amorphous Si50K25Na15Ge10 oxide | r²SCAN+rVV10 (remark: a learned potential made the glass) | mass density 2.540 g/cm3 | E-modulus 43.8 GPa | mean coordination of the cations 4.84 | average nearest-neighbor bond length 2.182 Å | formation energy per atom (E_form) -2.63 eV per atom
Ge17Te33S50 glass (at.%) | r²SCAN with HSE06's shift (remark: a learned potential made the glass) | n(1550 nm) 2.854